DFT results

* EtCpH/Ru(10$\bar{1}$1), EtCpH: 1-ethylcyclopentadiene: optB88-vdW//rev-vdW-DF2 (remark: the same calculation in rev-vdW-DF2 missed its lab check) adsorption energy (negative if bound) -2.65 eV, formation energy (against CH4(g) and H2(g)) 4.43 eV
* HfF$_4$ adsorbed on H-terminated Si(100)-(2×1) with one H per dimer atom, 0.85 intact molecules per nm²: HSE06-D3//r²SCAN+rVV10 (remark: not checked against measurements) adsorption energy (negative if bound) -0.64 eV